Simulation summary

r²SCAN run on fcc Cu Σ13 (431)[-111] symmetric tilt GB with Ag at the boundary, with 1.02 solute atoms per square nanometre (remark: this method missed its lab check) finished: E_seg at the most stable site (reference: most stable site in bulk Cu, negative = bound) = -0.64 eV
ωB97M-V/SMD//B3LYP-D4 run on second transition state in the aqueous cleavage of the In-O bond of In(OH)2(H2O)-OSn(OH)3 (a cluster model of an oxide of In, Ga, Zn or Sn, such as IGZO or ITO) by HF2⁻, 3 further explicit waters, etchant at 1 mol/L, a path on which the metal first binds the new group; at this point: In-F forms and In-O breaks finished: Wiberg bond order (WBO) of the indium–oxygen bond to the leaving group = 0.41, partial charge on the central In from IAO population analysis = 1.62 e, IAO charge q(O) of the leaving atom = -0.88 e, In-F Wiberg bond order (forming bond) = 0.16
r2SCAN with a full core hole run on amorphous mixed oxide of indium, gallium and zinc in the atomic proportions 2:3:1, O atom (of a hydroxyl; neighbours Ga at 1.97 Å (which has 5 O), Ga at 1.97 Å (5 O); H at 0.974 Å; 0.97 Å from the defect) at interstitial H (charge +1; as a hydroxyl; nearest metals Ga at 2.4 Å, Ga at 2.5 Å, Ga at 2.9 Å, Ga at 2.9 Å and In at 3.4 Å), 1 eV broadening applied, energy calibrant: measured ZnO peak (remark: not checked against measurements; a learned potential made the glass) finished: peak absorption cross section at the oxygen K edge (1st peak out of 3) = 1.65 Mb, O K-edge absorption cross section at the 2nd of 3 peaks = 0.73 Mb, O K-edge absorption cross section at the 3rd of 3 peaks = 0.78 Mb
HISS run on W vacancy near the interface of amorphous HfO2 on monolayer WSe2, 3.2 Å into monolayer WSe2 from interface 1, site bonded to 6 Se (remark: one site in one model; the carrier is trapped on other atoms nearby; the defect moves or rebonds away from this site; the same calculation in HSE06 missed its lab check) finished: U_eff (q = +1) = 0.56 eV, U_eff (q = 0) = -0.24 eV, U_eff (q = -1) = 0.23 eV